Mo2TeSe3 [P3m1]; r²SCAN+rVV10 and r²SCAN; strongest IR peak position: 267 cm⁻¹; intensity of the strongest IR band: 168 km/mol; combined IR intensity of all vibrational modes: 293 km/mol; maximum polar-mode LO frequency ω_LO: 349 cm⁻¹
CuGeNd3S7 [P63, #173]; r2SCAN meta-GGA; strongest IR peak position: 247 cm⁻¹; intensity of the strongest IR band: 1842 km/mol; combined IR intensity of all vibrational modes: 4684 km/mol; maximum polar-mode LO frequency ω_LO: 437 cm⁻¹
B2O8Si2Sr [Pnma, #62]; r2SCAN meta-GGA; strongest IR peak position: 930 cm⁻¹; intensity of the strongest IR band: 2321 km/mol; combined IR intensity of all vibrational modes: 11299 km/mol; maximum polar-mode LO frequency ω_LO: 1217 cm⁻¹
Al2Ca3N4 [C2/c, #15]; r2SCAN meta-GGA; strongest IR peak position: 511 cm⁻¹; intensity of the strongest IR band: 1265 km/mol; combined IR intensity of all vibrational modes: 9467 km/mol; maximum polar-mode LO frequency ω_LO: 791 cm⁻¹
BaCuO8S2 [P-1, #2]; r²SCAN and HSE06; strongest IR peak position: 1048 cm⁻¹; intensity of the strongest IR band: 2214 km/mol; combined IR intensity of all vibrational modes: 7487 km/mol; maximum polar-mode LO frequency ω_LO: 1233 cm⁻¹
Cu2Mg3O12P3 [C2/c, #15]; r²SCAN and HSE06; strongest IR peak position: 1070 cm⁻¹; intensity of the strongest IR band: 2068 km/mol; combined IR intensity of all vibrational modes: 12911 km/mol; maximum polar-mode LO frequency ω_LO: 1168 cm⁻¹
B2CsO6Ta [Pmn21, #31]; r2SCAN meta-GGA; strongest IR peak position: 1329 cm⁻¹; intensity of the strongest IR band: 4231 km/mol; combined IR intensity of all vibrational modes: 14437 km/mol; maximum polar-mode LO frequency ω_LO: 1533 cm⁻¹
CaF3In [R3m, #160]; r2SCAN meta-GGA; strongest IR peak position: 203 cm⁻¹; intensity of the strongest IR band: 461 km/mol; combined IR intensity of all vibrational modes: 1558 km/mol; maximum polar-mode LO frequency ω_LO: 437 cm⁻¹
Mg4B6O13 [I-43m]; r2SCAN meta-GGA; strongest IR peak position: 897 cm⁻¹; intensity of the strongest IR band: 12732 km/mol; combined IR intensity of all vibrational modes: 19779 km/mol; maximum polar-mode LO frequency ω_LO: 1194 cm⁻¹
Cl3Hg2KO3S [Cmc21, #36]; r²SCAN+rVV10 and r²SCAN; strongest IR peak position: 1117 cm⁻¹; intensity of the strongest IR band: 743 km/mol; combined IR intensity of all vibrational modes: 3212 km/mol; maximum polar-mode LO frequency ω_LO: 1221 cm⁻¹
In2MgN2 [R-3m, #166]; r2SCAN meta-GGA; strongest IR peak position: 374 cm⁻¹; intensity of the strongest IR band: 3735 km/mol; combined IR intensity of all vibrational modes: 6074 km/mol; maximum polar-mode LO frequency ω_LO: 547 cm⁻¹
BaMn2O5Sr [P4/mmm, #123]; r²SCAN+U and HSE06; strongest IR peak position: 329 cm⁻¹; intensity of the strongest IR band: 4322 km/mol; combined IR intensity of all vibrational modes: 9538 km/mol; maximum polar-mode LO frequency ω_LO: 703 cm⁻¹
Lu2(CN2)3 (lutetium carbodiimide) [R-3c, #167]; r2SCAN meta-GGA; strongest IR peak position: 2089 cm⁻¹; intensity of the strongest IR band: 12969 km/mol; combined IR intensity of all vibrational modes: 18315 km/mol; maximum polar-mode LO frequency ω_LO: 2268 cm⁻¹
Ba2F2S3Sn [Pnma, #62]; r2SCAN meta-GGA; strongest IR peak position: 255 cm⁻¹; intensity of the strongest IR band: 506 km/mol; combined IR intensity of all vibrational modes: 2284 km/mol; maximum polar-mode LO frequency ω_LO: 420 cm⁻¹
FeV2O6 [C2/c]; r²SCAN+U and HSE06; strongest IR peak position: 666 cm⁻¹; intensity of the strongest IR band: 4748 km/mol; combined IR intensity of all vibrational modes: 9915 km/mol; maximum polar-mode LO frequency ω_LO: 1011 cm⁻¹
ZrSnO4 [C2/c]; r2SCAN meta-GGA; strongest IR peak position: 395 cm⁻¹; intensity of the strongest IR band: 880 km/mol; combined IR intensity of all vibrational modes: 5852 km/mol; maximum polar-mode LO frequency ω_LO: 728 cm⁻¹
Zn(NO3)2·2H2O [P21/c, #14]; r²SCAN+rVV10 and r²SCAN; strongest IR peak position: 3506 cm⁻¹; intensity of the strongest IR band: 2031 km/mol; combined IR intensity of all vibrational modes: 9755 km/mol; maximum polar-mode LO frequency ω_LO: 3639 cm⁻¹
Co2F7K3 [C2, #5]; r²SCAN+U and HSE06; strongest IR peak position: 378 cm⁻¹; intensity of the strongest IR band: 345 km/mol; combined IR intensity of all vibrational modes: 2313 km/mol; maximum polar-mode LO frequency ω_LO: 515 cm⁻¹
I2O15S4 [P1, #1]; r²SCAN+rVV10 and r²SCAN; strongest IR peak position: 754 cm⁻¹; intensity of the strongest IR band: 1891 km/mol; combined IR intensity of all vibrational modes: 16051 km/mol; maximum polar-mode LO frequency ω_LO: 1448 cm⁻¹
N11Si6Y3 [P4bm, #100]; r2SCAN meta-GGA; strongest IR peak position: 901 cm⁻¹; intensity of the strongest IR band: 4216 km/mol; combined IR intensity of all vibrational modes: 25720 km/mol; maximum polar-mode LO frequency ω_LO: 1214 cm⁻¹
Sr3P4O13 (strontium tetraphosphate) [P-1, #2]; r2SCAN meta-GGA; strongest IR peak position: 1083 cm⁻¹; intensity of the strongest IR band: 1702 km/mol; combined IR intensity of all vibrational modes: 12617 km/mol; maximum polar-mode LO frequency ω_LO: 1280 cm⁻¹
AgDySe2 [P212121, #19]; r2SCAN meta-GGA; strongest IR peak position: 123 cm⁻¹; intensity of the strongest IR band: 222 km/mol; combined IR intensity of all vibrational modes: 917 km/mol; maximum polar-mode LO frequency ω_LO: 208 cm⁻¹
Ag2O7P2 [C2/m, #12]; r²SCAN and HSE06; strongest IR peak position: 1081 cm⁻¹; intensity of the strongest IR band: 5688 km/mol; combined IR intensity of all vibrational modes: 13150 km/mol; maximum polar-mode LO frequency ω_LO: 1233 cm⁻¹
Zn2TeS [P-4m2]; r2SCAN meta-GGA; strongest IR peak position: 251 cm⁻¹; intensity of the strongest IR band: 489 km/mol; combined IR intensity of all vibrational modes: 967 km/mol; maximum polar-mode LO frequency ω_LO: 295 cm⁻¹
Hg2GeSe4 [I-4]; r²SCAN+rVV10 and r²SCAN; strongest IR peak position: 255 cm⁻¹; intensity of the strongest IR band: 446 km/mol; combined IR intensity of all vibrational modes: 1301 km/mol; maximum polar-mode LO frequency ω_LO: 290 cm⁻¹
Cu2WSe4 (copper tungsten selenide) [P-42m, #111]; r²SCAN+rVV10 and r²SCAN; strongest IR peak position: 304 cm⁻¹; intensity of the strongest IR band: 173 km/mol; combined IR intensity of all vibrational modes: 218 km/mol; maximum polar-mode LO frequency ω_LO: 309 cm⁻¹
CdC4N2H4Cl2 [C2/m, #12]; r²SCAN+rVV10 and r²SCAN; strongest IR peak position: 1439 cm⁻¹; intensity of the strongest IR band: 257 km/mol; combined IR intensity of all vibrational modes: 1154 km/mol; maximum polar-mode LO frequency ω_LO: 3193 cm⁻¹
vacancy-ordered double perovskite cesium tellurium iodide; r²SCAN+rVV10 and r²SCAN; strongest IR peak position: 160 cm⁻¹; intensity of the strongest IR band: 781 km/mol; combined IR intensity of all vibrational modes: 887 km/mol; maximum polar-mode LO frequency ω_LO: 179 cm⁻¹
PrBr3 (praseodymium bromide) [P63/m, #176]; r²SCAN+rVV10 and r²SCAN; strongest IR peak position: 128 cm⁻¹; intensity of the strongest IR band: 212 km/mol; combined IR intensity of all vibrational modes: 520 km/mol; maximum polar-mode LO frequency ω_LO: 190 cm⁻¹
Cu3F4H2O2 [P21/c, #14]; r²SCAN and HSE06; strongest IR peak position: 3337 cm⁻¹; intensity of the strongest IR band: 2256 km/mol; combined IR intensity of all vibrational modes: 5160 km/mol; maximum polar-mode LO frequency ω_LO: 3397 cm⁻¹
BaLaAgTe2Se [Cmcm]; r²SCAN+rVV10 and r²SCAN; strongest IR peak position: 114 cm⁻¹; intensity of the strongest IR band: 251 km/mol; combined IR intensity of all vibrational modes: 1053 km/mol; maximum polar-mode LO frequency ω_LO: 179 cm⁻¹
Cu2Fe2O5Se2Sr3 [I4/mmm, #139]; r²SCAN and PBEsol+U; strongest IR peak position: 276 cm⁻¹; intensity of the strongest IR band: 3558 km/mol; combined IR intensity of all vibrational modes: 10553 km/mol; maximum polar-mode LO frequency ω_LO: 757 cm⁻¹